Simulation summary

## MgPd5Te [P4/mmm], Cl_Te, 1 in 4
SOGGA results
density of states within about 0.4 eV of the Fermi level: 0.414 states/eV per atom

## NbNi4 [Imma], (001) facet, 12.2 Å film
LDA results
density of states within about 0.2 eV of the Fermi level: 0.765 states/eV per atom

## zinc-blende ZnS [F-43m], Sn substituting for Zn, 1 in 16
r2SCAN+rVV10 results
substitution energy: 2.63 eV

## ordered Cd0.8Zn0.2Se0.2Te0.8 [I-4m2]
r2SCAN results
mean electron mass: 0.09 electron masses

## VMnRuCo [F-43m]
r2SCAN+rVV10 results
net moment: 1.24 μB per atom

## SiSbSe3 [R-3]
r2SCAN+D3(BJ) results
bulk modulus: 29 GPa

## monazite-type calcium selenate [P2_1/c]
r2SCAN+D3(BJ) results
energy of formation: -1.85 eV per atom
experiment: CaSeO4 (phase not stated): formation enthalpy -265.25 kcal/mol (298 K)

## β-germanium(IV) nitride, Pt_Ge, 1 in 12
PET-OMAD-S (machine-learned potential) results
substitution energy: 4.91 eV

## CuIn2Se3Cl [Cm], (010) facet, 6.1 Å film
r2SCAN results
electron affinity: 4.44 eV

## TiTaSn4 [I4/mcm], Bi substituting for Ta, 1 in 4
PET-OMAD-S (machine-learned potential) results
substitution energy: 1.01 eV

## NiPS [Pca2_1], (100) facet, 10.9 Å film
PBEsol results
work function: 5.15 eV

## Cs3RbCu2P2 [Pm], As substituting for P (10-fold site), 1 in 8
HISS results
theoretical widest gap near the Fermi level: 1.719 eV
theoretical gap between filled and empty levels: 1.719 eV

## MnNi2Al3 [P4/mmm], (110) facet, 4.0 Å film
optPBE-vdW results
theoretical band gap: 0.00 eV

## SrAu5Ga [I-4m2], (100) facet, 7.1 Å film
r2SCAN results
density of states within about 0.2 eV of the Fermi level: 0.286 states/eV per atom

## Ba2Ag2Al2GaSn3 [C2]
PBEsol results
volume: 25.2 Å³ per atom

## SrAu2ZnGa [I-4m2], Cd_Ga, 1 in 5
PBEsol results
density of states within about 0.4 eV of the Fermi level: 0.455 states/eV per atom

## MgTaPt2 [P4/mmm]
MACE-MPA-0 (machine-learned potential) results
energy of formation: -0.77 eV per atom

## Fe2Ir [C2/m], (110) facet, 10.5 Å film
r2SCAN results
mean distance to the nearest neighbour: 2.488 Å
distance between the film's outermost nuclei: 9.950 Å
shortest distance between two atoms: 2.404 Å

## Mn2Al3Si2 [Cm], (010) facet, 6.0 Å film
PBEsol results
net moment: 0.28 μB per atom

## ZrCrB [P4/nmm]
PBEsol results
theoretical band gap: 0.00 eV

## In3Al2P3Sb2 [Cm], (010) surface, 8.4 Å film
r2SCAN results
electron affinity: 3.92 eV

## 8H-SiC [P63mc], Mn substituting for Si (site 2 of 4), 3.12% Mn
r2SCAN results
net spin moment of the cell: 3 μB
largest spin moment on one atom: 2.820 μB

## BaNiSn [P2_13], (001) facet, 3.4 Å film
r2SCAN results
remark: doubtful
density of states within about 0.2 eV of the Fermi level: 1.046 states/eV per atom

## LiSb3O4Cl2 [Amm2]
HISS results
theoretical band gap: 3.40 eV